Simulation summary

Formula, Symmetry, System, Method, Remark, Result
wurtzite GaN, P63mc, "Li on Ga's site next to Sc on Ga's site, charge 0, spin 1, about Cs symmetry, nucleus: Ga with 4 N at 1.93 to 1.95 Å, 1.95 Å from the atom with the most spin, mean of 2 alike", DD-PBE0 on HSE06 geometries, -, C_Q(⁶⁹Ga) 13.2 MHz; ∫(ρ↑ − ρ↓) dV over the atom's Voronoi cell -0.005 electrons
"originally adsorbate-free Ge(100) with buckled dimer rows in p(2×2) order, with 7.8 I nm⁻² added by adsorption", -, "reaction HI(g) → I(surface) + 1/2 H2(g), 1.28 nm² cell", rev-vdW-DF2//r²SCAN+rVV10, "r2SCAN+rVV10 missed its lab check on metals; a rebuilt layer, which a real surface needn't reach", "coverage-averaged reaction energy, 0 → this coverage -1.15 eV"
N diffusion along the Σ13 symmetric tilt grain boundary of bcc Mo with boundary plane (431) and tilt axis [-111], -, -, PBEsol, the same calculation in r2SCAN missed its lab check, "total activation energy for diffusion along [-111] 0.92 eV; total activation energy for diffusion along [2-57] 1.36 eV; activation energy difference relative to bulk diffusion, along the easiest direction 0.13 eV; Q_gb,min − Q_bulk + E_seg -1.53 eV"
quartz (SiO2), "P3221, no. 154", "Hf on the Si site neighboring Zr on the Si site, charge +1, spin 1/2, about C1 symmetry, nucleus: Si with 4 O at 1.59 to 1.63 Å, 3.53 Å from the atom with the most spin", r²SCAN on HSE06 geometries, -, ∫(ρ↑ − ρ↓) dV over the atom's Voronoi cell 0.000 electrons
baddeleyite-type HfO2, -, "Sc on the Hf site neighboring an O vacancy, charge 0, spin 1/2, on the O site with 3 Hf at a mean 2.08 Å, about C1 symmetry, nucleus: O with 3 Hf at 2.05 to 2.11 Å, 2.11 Å from the atom with the most spin", r²SCAN on HSE06 geometries, -, ∫(ρ↑ − ρ↓) dV over the atom's Voronoi cell 0.048 electrons
second intermediate in the aqueous cleavage of the Si-O bond of Si(CH2CH2CF3)(OH)2-OSiH3 (a cluster model of a low-k film or a silane's monolayer) by HF with H3O⁺, -, "3 further explicit waters, etchant at 1 mol/L, its parts already together, associative path; at this point: adduct", ωB97M-V/SMD//B3LYP-D4, -, Si–O(leaving group) Wiberg bond index 0.37; IAO-derived charge of the silicon center 1.85 e; leaving-oxygen IAO charge -0.86 e; bond order (Wiberg) of the new Si–F linkage 0.53
dissociation of adsorbed HCOOH into adsorbed HCOO and H on Ir(111) at an EtCp precoverage of 1.9 nm⁻², -, 1.61 nm² cell, RPBE//rev-vdW-DF2, not checked against measurements, reaction energy with each species adsorbed separately -0.59 eV
InGaZnO4 in the amorphous phase, -, "O atom (bonded to 1 In, 1 Ga and 2 Zn; 3.09 Å from the defect) at an O vacancy holding two H (charge 0; as one H on metal and a hydroxyl; the missing O was bonded to 3 In; nearest metals In at 2.0 Å, In at 2.2 Å, In at 2.3 Å, Zn at 3.0 Å and In at 3.2 Å)", LAK on r²SCAN geometries, such values missed their lab check; a learned potential made the glass; includes a lasting rearrangement of the glass, ¹⁷O C_Q -1.87 MHz
Al_S defect in a free-standing 1T-HfS2 monolayer, -, -, r²SCAN+rVV10, "depends on the cell's size; a lower bound, as the guest's own compounds aren't counted; not checked against measurements", formation energy at q = 0 under hafnium-rich conditions with face-centered cubic aluminum as the Al source 2.39 eV; formation energy at q = 0 under sulfur-rich conditions with face-centered cubic aluminum as the Al source 4.99 eV
wurtzite AlN, P63mc, "Ga on Al's site next to Li on Al's site, charge +1, spin 3/2, about Cs symmetry, nucleus: Ga with 4 N at 1.92 to 1.96 Å, part of the defect, 3.8 Å from the atom with the most spin", r²SCAN on HSE06 geometries, the isotropic part lacks core polarization; in a test radical the isotropic part was over 25% off the all-electron value, gallium-69 contact hyperfine constant -34.0 MHz; anisotropic part (A∥ − a_iso)/2 of the ⁶⁹Ga hyperfine interaction 1.33 MHz
additional Cl atom in a-Ru80P20, -, "in one cell, at the highest saddle of the easiest endless path, with nearby atoms Ru 2.25, Ru 2.27, Ru 2.29, Ru 2.37 Å away, without zero-point energy", r2SCAN, not checked against measurements; for H in metallic glasses such barriers are mostly above the measured ones; a learned potential made the glass, "activation energy of permeability (per atom, from Cl2 gas) 3.48 eV"
4H-SiC, -, "Sc on the Si site neighboring a C vacancy, on the hexagonal site of C and the quasi-cubic site of Si, net spin 0 μB at charge +1 and 1 μB at charge 0", r²SCAN + one-dimensional multiphonon theory with HSE06 coupling, "other routes probably dominate; such values missed their lab check badly, and real capture can be far faster", "σ_p (direct multiphonon, 300 K, q = 0) 2.9e-18 cm²"
Si2N2O, Cmc21, "F on O's site next to P on Si's site, charge +1, spin 1/2, about C1 symmetry, nucleus: N with 1 P at 1.64 Å and 2 Si at 1.76 to 1.77 Å, 1.64 Å from the atom with the most spin", r²SCAN on HSE06 geometries, in a test radical the isotropic part was over 25% off the all-electron value, ¹⁴N isotropic hyperfine coupling constant 18.4 MHz; ¹⁴N anisotropic hyperfine constant b (A∥ = a + 2b) 5.74 MHz
initially clean Si(100)-p(2×2) (asymmetric dimers) with 1.7 Br/nm² added, -, "recoil ejection of Br from the surface, kick along the outward normal to the Br atom, which has 1 Br-Si bond to the surface and is outermost, 1.18 nm² cell at 0 K", r²SCAN molecular dynamics, "this method missed its lab check on differences between elements' cohesive energies; from the kinematics of one elastic head-on hit from behind, so not a sputtering threshold", lowest helium ion kinetic energy that can impart the threshold recoil 26.2 eV; lowest neon ion kinetic energy that can impart the threshold recoil 7.40 eV; lowest argon ion kinetic energy that can impart the threshold recoil 5.36 eV; lowest krypton ion kinetic energy that can impart the threshold recoil 4.77 eV; lowest xenon ion kinetic energy that can impart the threshold recoil 5.06 eV; threshold electron energy for knock-on ejection 151 keV
Langmuir–Hinshelwood step SiH4* + Cl* → SiH3* + HCl* on the (0001) surface of Ru precovered with 5.9 Cl per nm², -, 1.02 nm² cell, r²SCAN+rVV10//rev-vdW-DF2, the same calculation in rev-vdW-DF2 missed its lab check on clean surfaces' barriers, reverse E_a relative to isolated adsorbed products 1.07 eV
the aqueous equilibrium [MoO4]²⁻ + C7H6O3 ⇌ [MoO3(C7H4O3)(H2O)]²⁻, -, "ligand, in any protonation state: salicylate", PBE0-D3(BJ)/SMD//B3LYP-D4 with no outer waters, "not checked against measurements, and ωB97M-V/SMD's mean absolute error on binding constants is 9.3 log units", log K value for the reaction at 25 °C -1.5
ordered Hf0.5Zr0.5O2, "Pc, no. 7", "Mn on the Hf site, polar orthorhombic phase, Hf and Zr in alternate (001) planes, charge 0, spin 3/2, about C1 symmetry, nucleus: Hf with 7 O at 2.02 to 2.37 Å, 3.43 Å from the atom with the most spin", r²SCAN on HSE06 geometries, -, ∫(ρ↑ − ρ↓) dV over the atom's Voronoi cell 0.002 electrons
RuH(PF3)* dissociation into RuH* and PF3* on the Al/Ru-terminated RuAl(110) surface, -, -, r²SCAN+rVV10//rev-vdW-DF2, the same calculation in rev-vdW-DF2 missed its lab check; a ligand is bound by another atom than usual; the saddle has no imaginary mode on a rigid slab; the slab's lower magnetic state isn't used, forward activation barrier from the adsorbed reactant 0.17 eV
the reaction Ni(CH3N(CH3)CH2C(CH3)O)(dmap)* → Ni(dmap)* + CH3N(CH3)CH2C(CH3)O* on Ni(111), -, dmap: 1-dimethylamino-2-propoxide, harmonic transition-state theory on optB88-vdW//rev-vdW-DF2, the same calculation in rev-vdW-DF2 missed its lab check on barriers; no saddle was found on the path, log10 of the forward rate constant in s⁻¹ at 200 °C 7.9; log10 of the forward rate constant in s⁻¹ at 300 °C 9.0; log10 of the forward rate constant in s⁻¹ at 400 °C 9.9
"gallium zinc oxide (amorphous, 5 Ga per 1 Zn)", -, "O atom (bonded to 3 Ga; to 4 Ga without the defect; 2.87 Å from the defect) at an O vacancy holding one H (charge +1; as H on metal; the missing O was bonded to 3 Ga and 1 Zn; nearest metals Ga at 1.7 Å, Ga at 2.1 Å, Ga at 2.3 Å, Zn at 2.8 Å and Ga at 3.5 Å)", LAK on r²SCAN geometries, such values missed their lab check; a learned potential made the glass, ¹⁷O C_Q -3.41 MHz
"indium gallium oxide (amorphous, 1 In per 5 Ga)", -, "O atom (bonded to 1 In and 2 Ga at 1.82 to 2.13 Å) (the 2nd highest in coupling of 3 such), defect-free, quenched sample 8", r2SCAN, such values missed their lab check; a learned potential made the glass, ¹⁷O C_Q 4.93 MHz; quadrupolar asymmetry 0.29
reactant complex of the gas-phase protolysis Ti(N(CH3)2)4 + CH3CH(CH3)OH → Ti(CH3CH(CH3)O)(N(CH3)2)3 + HN(CH3)2, -, singlet, ωB97X-D3(BJ), -, Ti-N bond length (bond that breaks during the reaction) 1.92 angstrom; Mayer bond order of the Ti–N bond broken in the reaction 0.83; H-O bond length (bond that breaks during the reaction) 0.98 angstrom; Mayer bond order of the H–O bond broken in the reaction 0.92; Ti–O separation for the bond created by the reaction 3.88 angstrom; Mayer bond index of the Ti-O bond that the reaction creates 0.00
an O vacancy near the interface of orthorhombic HfO2(100) on amorphous SiO2, -, "1.9 Å into the amorphous SiO2 from interface 1, at a site bonded to 2 Si", r2SCAN, one site in one model; the defect moves or rebonds away from this site; not converged with the cell's size; the same calculation in HSE06 missed its lab check, defect charge transition energy (+2/0) above the valence band edge of orthorhombic HfO2 1.43 eV
"aluminum-doped Zn2SnO4 (P4122) (Al on 3.12% of Zn sites, 7.7 × 10²⁰ Al atoms per cm³)", -, "periodic array of neutral dopants, site beside 6 O, at the undoped r2SCAN lattice, no spin-orbit coupling", LAK on r²SCAN geometries, not checked against measurements, free-electron-to-donor ratio n/N_D 1